First-principles data

K₂SnF₆ (P3̄1m, trigonal)
functional: DFT (PBEsol)
frequency of the lowest Γ-point optical mode (negative values denote imaginary frequencies): -31.01 cm⁻¹
mean electronic dielectric constant ε∞: 1.988
orientationally averaged refractive index in the long-wavelength limit: 1.410
linear birefringence (e-ray index minus o-ray index): -0.004

Al₂Te₂BrI (Cm, monoclinic)
functional: optPBE-vdW
atomic volume: 36.6 Å³ per atom